First-principles data

compound & space group & case & theory & remark & E$_{f}$ [eV atom⁻¹] \\
\hline
TaSn3Se8 & P-3m1 & - & TM & doubtful: it includes the strain energy of another functional's geometry & -0.50 \\
Pb3Zn5S8 & P3m1 & - & DFT (r2SCAN) & - & -0.73 \\
TaRh6Au2 & Immm & - & PET-MAD-S 1.6 (machine-learned potential) & - & -0.19 \\
trigonal Ti$_{5}$Ir$_{3}$Ga$_{2}$ & P3m1, No. 156 & - & DFT (PBEsol) & - & -0.35 \\
monoclinic LiMgSc$_{8}$Cd$_{2}$Zn$_{4}$ & P2/m, No. 10 & - & DFT (PBEsol) & - & -0.24 \\
rhombohedral Cd$_{2}$HgZn$_{2}$Te$_{5}$ & R3m, No. 160 & R3m ordered phase, 10% dissimilar pairs & PET-OMat-S (machine-learned potential) & - & -0.39 \\
Pb2TiTaO6 & P4/mmm & - & SCAN+rVV10 & - & -2.46 \\
orthorhombic Ti$_{6}$W$_{5}$Ru & Immm, No. 71 & - & PET-OMat-S (machine-learned potential) & - & -0.05 \\
monoclinic Hg$_{8}$S$_{6}$TeSe & Pm, No. 6 & - & LAK & doubtful: it includes the strain energy of another functional's geometry & -0.03 \\
orthorhombic MoMn$_{2}$AlB$_{4}$ & Pmmm, No. 47 & - & rSCAN & doubtful: it includes the strain energy of another functional's geometry & -0.40 \\
hexagonal KPuCO$_{5}$ & P6$_{3}$/mmc, No. 194 & - & DFT (PBEsol) & - & -2.34 \\
tetragonal Ta$_{8}$Sn & I4/mmm, No. 139 & - & r²SCAN+rVV10 & - & -0.02 \\